{"compound": "Eu2ZnH4I2", "space_group": "C2, monoclinic", "method": "r²SCAN", "remark": "the magnetic order is undecided", "site magnetic moment (max.) [Bohr magnetons]": 6.72, "μ_0M [T]": 0.84, "magnetic energy difference ΔE = E_other − E_FM (lowest-energy other order) [meV per magnetic atom]": 0.0}
{"compound": "LiCrSi2O6 pyroxene", "space_group": "C2/c, monoclinic", "method": "r2SCAN+U", "average deinsertion voltage V_av (100% of Li removed) [V]": 4.58}